First-principles data

* palladium phosphide (PdP) [P6<sub>3</sub>/mmc, hexagonal], (10-11) surface: DFT-r2SCAN E<sub>vac</sub> − E<sub>F</sub> 5.20 eV
* YNiAl<sub>2</sub> intermetallic [Cmcm, orthorhombic], (010) surface, spin-restricted: DFT-r2SCAN E<sub>vac</sub> − E<sub>F</sub> 2.66 eV
* calcium platinum silicide (CaPt<sub>2</sub>Si<sub>2</sub>) [I4/mmm, tetragonal], (100) surface: DFT-r2SCAN E<sub>vac</sub> − E<sub>F</sub> 4.15 eV
* Heusler Ru<sub>2</sub>FeSi, (211) surface: DFT-r2SCAN E<sub>vac</sub> − E<sub>F</sub> 4.42 eV
* SrCu<sub>2</sub>Al intermetallic [P6<sub>3</sub>/mmc, hexagonal], (11-24) surface: DFT-PBEsol E<sub>vac</sub> − E<sub>F</sub> 3.38 eV
* tantalum tungsten silicide (Ta<sub>2</sub>W<sub>3</sub>Si<sub>10</sub>) [I4/mmm, tetragonal], (114) surface: r2SCAN+rVV10 E<sub>vac</sub> − E<sub>F</sub> 4.22 eV
* Fe3Ni [R-3m], (13-41) surface: DFT-r2SCAN E<sub>vac</sub> − E<sub>F</sub> 4.35 eV